BaCrS2 (barium chromium sulfide) (P4/nmm, no. 129), +3% biaxial strain in the (001) plane by PBEsol -> ε⊥ (normal to the (001) plane) -0.973 %
Ti3Mo4 intermetallic (I4/mmm, no. 139), -0.8% biaxial strain in the (001) plane by r2SCAN -> ε⊥ (normal to the (001) plane) 0.690 %
CaMnSb2 (calcium manganese antimonide) (P4/nmm, no. 129), +1.5% biaxial strain in the (001) plane by r2SCAN -> ε⊥ (normal to the (001) plane) -1.062 %
HfTiZr4Si4 (P4/m), -1% biaxial strain in the (001) plane by r2SCAN -> ε⊥ (normal to the (001) plane) 0.840 %
Ruddlesden-Popper Sr2TiO4 (I4/mmm), +0.5% biaxial strain in the (001) plane by PBEsol -> ε⊥ (normal to the (001) plane) -0.328 %
Ta2B (tantalum boride) (I4/mcm, no. 140), +4.5% biaxial strain in the (001) plane by r2SCAN -> ε⊥ (normal to the (001) plane) -2.655 %
Sr2Au4AgSn3 intermetallic (P-4m2, no. 115), -1% biaxial strain in the (001) plane by r2SCAN -> ε⊥ (normal to the (001) plane) 1.242 %
RuPtCoAl3 (P4mm), -1.5% biaxial strain in the (001) plane by PBEsol -> ε⊥ (normal to the (001) plane) 1.285 %
LaAu6Si2 (lanthanum gold silicide) (P4/mmm, no. 123), +1.6% biaxial strain in the (001) plane by r2SCAN -> ε⊥ (normal to the (001) plane) -2.315 %
α-Sr2VO4 (I4/mmm), +0.75% biaxial strain in the (001) plane by r2SCAN -> ε⊥ (normal to the (001) plane) -0.638 %
Mn8Co10NiPd intermetallic (I4/mmm, no. 139), -1.2% biaxial strain in the (001) plane by PBEsol -> ε⊥ (normal to the (001) plane) 1.522 %
Pd2Cu2Sn intermetallic (C2/m, no. 12), +3% biaxial strain in the (001) plane by r2SCAN -> ε⊥ (normal to the (001) plane) -4.581 %
Ti3Fe4Ga intermetallic (P4/mmm, no. 123), +4.5% biaxial strain in the (001) plane by r2SCAN -> ε⊥ (normal to the (001) plane) -2.249 %
scheelite LuNbO4 (I41/a), +1.6% biaxial strain in the (001) plane by HSE06 -> ε⊥ (normal to the (001) plane) -0.952 %
CaScAl6 intermetallic (P4/mmm, no. 123), +1.5% biaxial strain in the (001) plane by r2SCAN -> ε⊥ (normal to the (001) plane) -0.563 %
RbCuWO4 (rubidium copper tungsten oxide) (I-4, no. 82), +3% biaxial strain in the (001) plane by HSE06 -> ε⊥ (normal to the (001) plane) -2.405 %